Computed values

r2SCAN meta-GGA predicts that interstitial Co in a-SiCN:H with 21 at.% H (q = +3, average of the lowest-energy sites of the cells) (remark: this method missed its lab check; the glass is a bond-switching model; the guest binds to a flaw of the glass in some cells) has a distance between Co and the closest atom of 1.86 Å.
r2SCAN meta-GGA predicts that an extra Co atom in amorphous La2O3 (charge 0, mean over cells' lowest sites) (remark: this method missed its lab check; a learned potential made the glass; charge or spin leaves the guest in some cells) has a distance between Co and the closest atom of 1.80 Å.